DFT results

Ga7PAs5Sb [R3m, #160] by PET-OMat-S (machine-learned potential) => B0 58 GPa
Rb4CdP2 [R-3m, #166] by DFT-PBEsol => B0 16 GPa
RuRhP [F-43m] by BLYP => B0 189 GPa
Sr4SbPBr2 [I-4m2, #119] by PET-OMAD-S (machine-learned potential) => B0 26 GPa
In2AlBAs4 [Amm2, #38] by DFT-PBEsol => B0 69 GPa
LiCu2SbS4 [I-42m, #121] by SevenNet-0 (machine-learned potential) => B0 49 GPa
Ru2CuAl6 [P-3m1, #164] by DFT-PBEsol => B0 118 GPa
Ag3ZrF7 [Cm, #8] by SevenNet-0 (machine-learned potential) => B0 22 GPa
Rb2AsPS4 [P1, #1] by MACE-MPA-0 (machine-learned potential) => B0 12 GPa
La3Y3Zn3AlTl2 [Imm2, #44] by MACE-MPA-0 (machine-learned potential) => B0 52 GPa
BaRhGa [P4/nmm] by DFT-HSE06 => B0 22 GPa
CaSF [C2/m, #12] by DFT (LDA) => B0 73 GPa